First-principles data

With PBEsol on HSE06 geometries, we obtain for the point defect Bi_Hf in monoclinic HfO2 (P2_1/c) (charge 0, spin 1/2, about C1 symmetry, nucleus: O with 3 Hf at 2.15 to 2.23 Å and 1 Bi at 2.29 Å, 2.29 Å from the atom with the most spin) (remark: this charge is never the stable one) an isotropic ¹⁷O HFCC of -17.4 MHz, a ¹⁷O dipolar hyperfine coupling T (A∥ = a_iso + 2T) of -12.9 MHz, a quadrupolar coupling constant χ of oxygen-17 of -1.65 MHz and a Voronoi atomic spin population ρ of 0.085 electrons.